Calculated properties

Fe3Ir (Fm-3m); r2SCAN meta-GGA; calculated density: 11.76 g/cc; E_hull (compound itself excluded from the hull): 7 meV/atom; cohesive energy per atom: 5.43 eV/atom; density of states at the Fermi energy: 0.28 per eV per atom
MgNi3B2 (P6/mmm); r2SCAN meta-GGA; calculated density: 6.08 g/cc; E_hull (compound itself excluded from the hull): 87 meV/atom; cohesive energy per atom: 4.98 eV/atom; density of states at the Fermi energy: 0.41 per eV per atom
Ag4Ni2(TeO6)(TeO3) (Cm); r2SCAN+U; calculated density: 6.70 g/cc; E_hull (compound itself excluded from the hull): 44 meV/atom
CoNi3H8 (Pm-3m); DFT (PBEsol); calculated density: 6.34 g/cc; E_hull (compound itself excluded from the hull): 34 meV/atom; density of states at the Fermi energy: 0.20 per eV per atom
tricopper silicide (P63/mmc); r2SCAN meta-GGA; calculated density: 7.82 g/cc; E_hull (compound itself excluded from the hull): 23 meV/atom; cohesive energy per atom: 4.14 eV/atom; density of states at the Fermi energy: 0.25 per eV per atom
PdZnAs (F-43m); r2SCAN meta-GGA; calculated density: 7.84 g/cc; E_hull (compound itself excluded from the hull): 140 meV/atom; cohesive energy per atom: 3.11 eV/atom; density of states at the Fermi energy: 0.35 per eV per atom
rutile tin(IV) oxide (P42/mnm); r2SCAN meta-GGA; calculated density: 6.90 g/cc; E_hull (compound itself excluded from the hull): -514 meV/atom; cohesive energy per atom: 4.85 eV/atom [lab value: density 6.99 g/cm³, cohesive energy 1381.1 kJ/mol (atomisation enthalpy at 298 K)]
CaLaAlSiO6 (F-43m); r2SCAN meta-GGA; calculated density: 5.44 g/cc; E_hull (compound itself excluded from the hull): 93 meV/atom; cohesive energy per atom: 6.50 eV/atom
SrPb2 (Pnma); r2SCAN meta-GGA; calculated density: 7.90 g/cc; E_hull (compound itself excluded from the hull): 24 meV/atom; cohesive energy per atom: 3.00 eV/atom; density of states at the Fermi energy: 0.02 per eV per atom
Ru4Nb10O7 (P4/mmm); r2SCAN meta-GGA; calculated density: 8.55 g/cc; E_hull (compound itself excluded from the hull): 57 meV/atom; cohesive energy per atom: 6.73 eV/atom; density of states at the Fermi energy: 0.46 per eV per atom
Th2Te5 (C2/m); r2SCAN+D4; calculated density: 7.70 g/cc; E_hull (compound itself excluded from the hull): -10 meV/atom; density of states at the Fermi energy: 0.18 per eV per atom
tungstia (P63); r2SCAN+U; calculated density: 6.45 g/cc; E_hull (compound itself excluded from the hull): 10 meV/atom [lab value: WO3 (P21/c): density 7.16 g/cm³ (specific gravity)]
Fe2Al2SiTe2 (C2/m); r2SCAN meta-GGA; calculated density: 5.19 g/cc; E_hull (compound itself excluded from the hull): 133 meV/atom; cohesive energy per atom: 3.96 eV/atom; density of states at the Fermi energy: 0.31 per eV per atom
Ag3Au3Ta2Te8 (R3m); r2SCAN+rVV10; calculated density: 7.66 g/cc; E_hull (compound itself excluded from the hull): 7 meV/atom; cohesive energy per atom: 3.77 eV/atom
In2PbSnBi2 (P-6m2); r2SCAN meta-GGA; calculated density: 8.99 g/cc; E_hull (compound itself excluded from the hull): 109 meV/atom; cohesive energy per atom: 2.52 eV/atom; density of states at the Fermi energy: 0.46 per eV per atom
BiAsO4 (C2/c); r2SCAN+rVV10; calculated density: 8.59 g/cc; E_hull (compound itself excluded from the hull): 127 meV/atom; cohesive energy per atom: 4.21 eV/atom [lab value: BiAsO4 (rooseveltite, P21/c): density 7.01 g/cm³]
CdSn2TeO8 (C2/c); r2SCAN meta-GGA; calculated density: 6.91 g/cc; E_hull (compound itself excluded from the hull): 52 meV/atom; cohesive energy per atom: 4.22 eV/atom
YScGaSbO7 (Ima2); r2SCAN meta-GGA; calculated density: 5.70 g/cc; E_hull (compound itself excluded from the hull): 36 meV/atom; cohesive energy per atom: 5.79 eV/atom
TaNbO5 (Cc); r2SCAN meta-GGA; calculated density: 6.98 g/cc; E_hull (compound itself excluded from the hull): 2 meV/atom; cohesive energy per atom: 7.07 eV/atom
Fe2Al2Sb2O9 (Pbam); r2SCAN+U; calculated density: 4.93 g/cc; E_hull (compound itself excluded from the hull): 20 meV/atom
Ta3Ru (Fm-3m); r2SCAN meta-GGA; calculated density: 16.09 g/cc; E_hull (compound itself excluded from the hull): 75 meV/atom; cohesive energy per atom: 7.78 eV/atom; density of states at the Fermi energy: 0.51 per eV per atom
Ga4V2O11 (P213); r2SCAN meta-GGA; calculated density: 3.81 g/cc; E_hull (compound itself excluded from the hull): 142 meV/atom; cohesive energy per atom: 5.17 eV/atom
Al16Sb15Te (I-43m); r2SCAN meta-GGA; calculated density: 4.20 g/cc; E_hull (compound itself excluded from the hull): 37 meV/atom; cohesive energy per atom: 3.31 eV/atom; density of states at the Fermi energy: 0.21 per eV per atom
Na3Li9Ag6BiSb5 (P-4m2); r2SCAN meta-GGA; calculated density: 5.72 g/cc; E_hull (compound itself excluded from the hull): 28 meV/atom; cohesive energy per atom: 2.53 eV/atom
cubic SrNbO3; r2SCAN meta-GGA; calculated density: 5.76 g/cc; E_hull (compound itself excluded from the hull): 4 meV/atom; cohesive energy per atom: 6.44 eV/atom; density of states at the Fermi energy: 0.24 per eV per atom
TlTaO3 (P21/c); r2SCAN meta-GGA; calculated density: 8.69 g/cc; E_hull (compound itself excluded from the hull): 16 meV/atom; cohesive energy per atom: 6.15 eV/atom
BeThO3 (Pm-3m); r2SCAN meta-GGA; calculated density: 9.94 g/cc; E_hull (compound itself excluded from the hull): 395 meV/atom; cohesive energy per atom: 6.96 eV/atom
Na2CeNiO4 (P4122); r2SCAN+U; calculated density: 5.17 g/cc; E_hull (compound itself excluded from the hull): 51 meV/atom
Ca3Zn4ON4 (R-3m); r2SCAN meta-GGA; calculated density: 5.02 g/cc; E_hull (compound itself excluded from the hull): 2 meV/atom; cohesive energy per atom: 3.83 eV/atom
BaSrRuH6 (F-43m); r2SCAN meta-GGA; calculated density: 4.59 g/cc; E_hull (compound itself excluded from the hull): 14 meV/atom; cohesive energy per atom: 3.35 eV/atom
Ba2Ca2Zn3As3F5 (P4/nmm); r2SCAN meta-GGA; calculated density: 5.15 g/cc; E_hull (compound itself excluded from the hull): 36 meV/atom; cohesive energy per atom: 4.22 eV/atom
MgZn4InAlO8 (P2/m); r2SCAN meta-GGA; calculated density: 5.34 g/cc; cohesive energy per atom: 4.55 eV/atom